Computed values

WScY5O12 in P1 | PBEsol | orientationally averaged electronic relative permittivity ε_r,∞ 4.685 | isotropically averaged refractive index n(λ → ∞) 2.164